DFT results

Zr2SC MAX phase (space group P63/mmc) by PET-MAD-S 1.6 (machine-learned potential) → formation energy per atom -1.60 eV atom⁻¹
Ti2Ir2Co2ZnAl (space group P-4m2) by MS0 (remark: doubtful: it includes the strain energy of another functional's geometry) → formation energy per atom -0.82 eV atom⁻¹